[r2SCAN with HSE06 band edges] Ca3SbBO3 [P6_3/mmc], Tm-for-Ca substitution, 2b lattice site, (x, y, z) = (0, 0, 0.25), growth limit where this defect forms most easily (remark: further charges may be stable): formation energy with Fermi level in mid gap = 0.90 eV
[r2SCAN+rVV10 with HSE06 band edges] gallium selenide (GaSe) [C2/m], N-for-Se substitution, 4i position, fractional coordinates 0.34, 0, 0.32: emission width at 300 K (electron capture at charge 0) = 0.30 eV
[r2SCAN] gallium vanadium oxide (GaV2O5) [P-1]: volume = 10 Å³/atom
[r2SCAN+rVV10] KOH·4H2O [P21/c], (100) surface, ending in H over OH2: surface energy = 0.3 J/m2
[r2SCAN+U+rVV10] cesium nickel bromide (CsNiBr3) [P6_3/mmc], (11-20) slab, Br-terminated, with CsNiBr beneath: outer atoms move out from slab middle (Br) = -0.07 Å
[r2SCAN] orthorhombic strontium digermanide, (101) slab, Ge-terminated, with 3 Ge beneath: outer atoms move out from slab middle (Ge) = -0.10 Å
[HSE06] NaCl-type barium selenide, Br-for-Se substitution: transition level above valence band (+1/0) = 2.77 eV, transition level below conduction band (+1/0) = 0.04 eV
[DD-RSH-CAM] barium lutetium oxide (Ba3Lu4O9) [R3], H interstitial defect: transition level above valence band (+1/-1) = 4.13 eV, transition level below conduction band (+1/-1) = 2.29 eV
[r2SCAN+rVV10] Ge0.5Sn0.5Se [Pnma], random alloy: mean nearest neighbour distances (Ge–Se) = 2.57 Å, mean nearest neighbour distances (Sn–Se) = 2.76 Å
[r2SCAN with HSE06 band edges] lithium hexafluoroantimonate (LiSbF6) [R-3], S-for-F substitution (remark: further charges may be stable): unpaired electrons (charge +3) = 0.00, unpaired electrons (charge +2) = 1, unpaired electrons (charge +1) = 0.00, unpaired electrons (charge 0) = 1, unpaired electrons (charge -1) = 0.00
[r2SCAN] Zr3SiC [Cmcm], (011) surface, ending in 2 Zr over Zr: outer atoms move out from slab middle (Zr) = -0.14 Å
[HSE06] Mg2Te3O8 [C2/c], (201) surface, ending in Te (out of MgTe) over O, O, O, O, Mg (out of MgTe), Te, MgTe, O, O, O, O, O, O, O, O, MgTe and Te, from the bulk band edges: electron affinity = 2.1 eV
[r2SCAN] V4SiSb2 [I4/mcm], (100) slab, V-terminated, with Sb beneath: work function = 4.4 eV
[r2SCAN+rVV10 with HSE06 band edges] BiSb3Se6 [P2_1/m], Sb self-interstitial, growth conditions giving the lowest defect formation energy (remark: further charges may be stable): formation energy with Fermi level at valence band top (charge +3) = -0.30 eV, formation energy with Fermi level at valence band top (charge +1) = 1.06 eV
[HSE06] GeSe2 [Fdd2], interstitial H (remark: further charges may be stable): transition level above valence band (+1/-1) = 1.68 eV, transition level below conduction band (+1/-1) = 0.80 eV
[HSE06] monoclinic zirconia [P2_1/c], Si–Ti complex (Si(Zr)–Ti(Zr)) (remark: the host may rearrange around Si_Zr–Ti_Zr(+2); the host may rearrange around Si_Zr–Ti_Zr(+3)): transition level above valence band (+3/+2) = 0.30 eV, transition level below conduction band (+3/+2) = 4.90 eV